Computed values

DFT-r2SCAN predicts that the (10-10) surface of Y4Ag2ZnAl (R-3m, rhombohedral) (7.3 Å film) has a surface energy of 1.3 J/m2. SG4 gives the (110) surface of GaO (Imm2) (8.6 Å film) (remark: doubtful: it includes the strain energy of another functional's geometry) a surface energy of 1.9 J/m2. r²SCAN+D3(BJ)-ATM gives the (100) surface of NbSiC2 (Pmn21, orthorhombic) (9.5 Å film) a surface energy of 2.1 J/m2. PET-OMAD-S (machine-learned potential) predicts that the (110) surface of WMo9 (P4/mmm) (8.9 Å film) has a surface energy of 3.0 J/m2.